Calculated properties

- 15R-ZnS in R3m, started as R3m (form 2): PET-OMAD-S (machine-learned potential) energy relative to the R3m (form 1) phase 0.46 meV/atom